r²SCAN+rVV10 on rescaled rev-vdW-DF2 geometries run on interstitial N beneath the mixed Si/Ti-terminated (131) surface of C54 TiSi2, axes a < b < c, the most weakly bound atom of an adsorbed layer of 9.5 N atoms/nm² (7 per cell), with the others left on the surface, most stable site up to 2.15 Å deep (remark: the same calculation in rev-vdW-DF2 missed its lab check on pure metals; the layer reconstructs the surface, and other reconstructions may be lower) finished: E_rel with respect to N_ads = -0.42 eV
RPBE on rescaled rev-vdW-DF2 geometries run on subsurface interstitial N under the Si-terminated NbSi2(10-12) surface, the most weakly bound atom of an adsorbed layer of 4.9 N atoms/nm² (5 per cell), with the others left on the surface, most stable site up to 2.15 Å deep (remark: the same calculation in rev-vdW-DF2 missed its lab check on pure metals) finished: E_rel with respect to N_ads = 0.60 eV
r²SCAN+rVV10 on rescaled rev-vdW-DF2 geometries run on interstitial N in the subsurface of Si/Ti-terminated TiSi(210), axes b < c < a, the most weakly bound atom of an adsorbed layer of 10.3 N atoms/nm² (10 per cell), with the others left on the surface, most stable site 2.15 to 4.3 Å deep (remark: the same calculation in rev-vdW-DF2 missed its lab check on pure metals; the layer reconstructs the surface, and other reconstructions may be lower; reference state: metastable, as a structure with one of the layer's atoms under the surface lies lower) finished: E_rel with respect to N_ads = 0.85 eV